First-principles data

K2Na4BiSb (P-6m2) by HSE → theoretical smallest direct band-gap energy Eg,dir 0.46 eV, theoretical band gap in the presence of spin-orbit coupling 0.09 eV, theoretical spin-orbit-corrected direct band-gap energy 0.09 eV